Computed values

According to HSE06, the strontium iron phosphide SrFe4P12 [#204] has a calculated band-gap energy of 0.00 eV.

According to r2SCAN+rVV10, Na3ScSb2Te6 [C2/m] has an energy offset between the first and second valence bands of 0.67 eV.

At the r2SCAN level, the manganese tungsten silicide Mn2WSi [#123] shows an electron occupation of the 3d subshell per manganese atom of 6.1, an occupied Mn 3d band center relative to the Fermi level of -2.17 eV, an electron occupation of the 5d subshell per tungsten atom of 4.9, an occupied W 5d band center relative to the Fermi level of -3.80 eV, an electron occupation of the 3p subshell per silicon atom of 2.9 and an occupied Si 3p band center relative to the Fermi level of -4.95 eV.

At the r2SCAN+rVV10 level, EuIn2P2 [P63/mmc] shows a principal EFG component V_zz at the Eu site of 3.01 ×10²¹ V/m², a Eu-site field-gradient asymmetry parameter of 0.00, a magnitude of C_Q(Eu) of 65.8 MHz, a max. NQR freq. (Eu) of 19.7 MHz, a principal EFG component V_zz at the In site of -10.2 ×10²¹ V/m² and an In-site field-gradient asymmetry parameter of 0.00.